{"formula": "monoclinic ordered CaZnS1.5Se0.5", "sg": "Pm, no. 6", "xc": "DFT-r2SCAN", "ρ [g/cm3]": 3.266, "mean nearest-neighbor separation [Å]": 2.445, "cell parameter a [Å]": 5.928, "lattice constant b [Å]": 4.256, "unit-cell edge length c [Å]": 7.780, "β (conventional cell) [degrees]": 90.91}
{"formula": "tetragonal SiSnSrZn2", "sg": "I4mm, no. 107", "xc": "DFT-r2SCAN", "ρ [g/cm3]": 5.574, "mean nearest-neighbor separation [Å]": 2.738, "cell parameter a [Å]": 4.501, "unit-cell edge length c [Å]": 10.74, "mean distance between the tin site and the 5 closest atoms [Å]": 2.700}
{"formula": "trigonal GeSn5V6", "sg": "P3m1, no. 156", "xc": "DFT-r2SCAN", "remark": "doubtful", "ρ [g/cm3]": 5.470, "mean nearest-neighbor separation [Å]": 2.410, "cell parameter a [Å]": 4.266, "unit-cell edge length c [Å]": 18.72, "mean distance between the vanadium site and the 4 closest atoms [Å]": 2.538}
{"formula": "trigonal Ga3Mg3O14Si2Ta", "sg": "P321, no. 150", "xc": "DFT-r2SCAN", "ρ [g/cm3]": 4.869, "mean nearest-neighbor separation [Å]": 1.785, "cell parameter a [Å]": 7.795, "unit-cell edge length c [Å]": 4.817, "mean distance between the magnesium site and the 4 closest atoms [Å]": 2.086}